Simulation summary

Calculations on tetragonal CaAg₂GeS₄ (I-42m, #121) (-0.5% uniaxial strain along [001]) with PBEsol yield a volume per atom of 20.7 Å^3/atom.

With PBEsol, we obtain for monoclinic InSiGe₂C₃N (Pm, #6) a static dielectric constant of 11.6.